First-principles data

With DFT-PBEsol, we obtain for triclinic lanthanum gallium iron oxide La4Ga3FeO12 (P-1) a θ_D^el of 487.9 K. Calculations on Li2Sc2SiS6 (Cc) with DFT-HSE06 yield a θ_D^el of 299.4 K. With DFT-HSE06, we obtain for orthorhombic Lu3CP (Cmcm) a θ_D^el of 323.2 K. With DFT-PBEsol, we obtain for monoclinic potassium barium cadmium selenide K2BaCd2Se4 (C2/m) a θ_D^el of 149.6 K.